the reaction Ru(CH2CHCH2)2(cod)* → Ru(cyclo[CCH2CH2CHCHCH2CH2CH])(CH2CHCH2)2* + H* on Ru(0001) precovered with 1.9 CH2CHCH2 per nm², 1.59 nm² cell, cod: 1,5-cyclooctadiene by optB88-vdW//rev-vdW-DF2 (remark: the same calculation in rev-vdW-DF2 missed its lab check on clean surfaces' barriers; the barrier may be too high, as the path starts above the reactants' lowest state) → reaction barrier measured from the adsorbed reactant 1.42 eV, ΔE_a,app (covered − clean), with gas-phase reference states 0.67 eV
surface reaction CH3CH(CH3)OH* → CH3CH(CH2)OH* + H* over Ir(111) at a Me-amd coverage of 2.5 per nm², 1.61 nm² cell, Me-amd: N,N'-dimethylacetamidinate by rev-vdW-DF2 (remark: this method missed its lab check on clean surfaces' barriers) → reaction barrier measured from the adsorbed reactant 1.03 eV
(CH3)2NNH2* dissociation into CH3N(CH2)NH2* + H* on the Mo(110) surface at an acac coverage of 2.3 nm⁻², 1.75 nm² cell, acac: acetylacetonate by RPBE//rev-vdW-DF2 (remark: the layer has a lower arrangement that the search missed; the reactant is unbound in this method, so this means little) → reaction barrier measured from the adsorbed reactant 0.60 eV
bond cleavage in H2O* yielding OH* and H* on the (111) facet of Rh after preadsorption of 1.9 C5H4Et per nm², 1.57 nm² surface supercell by RPBE//rev-vdW-DF2 → reaction barrier measured from the adsorbed reactant 1.03 eV, E_a of the reverse step, with the products adsorbed apart as the reference 0.73 eV, E_TS relative to the gas-phase reactant 0.94 eV
reaction Hf(N(CH3)2)Cp(NH)* → Hf(N(CH3)2)(Cp)* + NH* on Hf/N-terminated HfN(100) by rev-vdW-DF2 (remark: this method missed its lab check) → reaction barrier measured from the adsorbed reactant 2.07 eV
Ni(CO)* → Ni* + CO* on the Al/Ni-terminated NiAl(110) surface with 4.3 Al(CH3) nm⁻² preadsorbed, 0.94 nm² surface supercell by RPBE//rev-vdW-DF2 (remark: the barrier may be too high, as the path starts above the reactants' lowest state) → reaction barrier measured from the adsorbed reactant 1.90 eV, E_a of the reverse step, with the products adsorbed apart as the reference 1.29 eV, ΔE_a,app (covered − clean), with gas-phase reference states -0.36 eV
reaction Cu(hfac)(vtms)* → Cu(hfac)* + vtms* on Al-terminated θ-CuAl2(001) precovered with 1.6 hfac per nm², 1.83 nm² cell, hfac: hexafluoroacetylacetonate, vtms: vinyltrimethylsilane, SiC5H12 by rev-vdW-DF2 (remark: this method missed its lab check on clean surfaces' barriers; the surface itself rearranges; the layer rearranges into a higher form than its reference, and a lower one may exist; further bonds break past the saddle) → reaction barrier measured from the adsorbed reactant 1.01 eV, E_TS relative to the gas-phase reactant -1.50 eV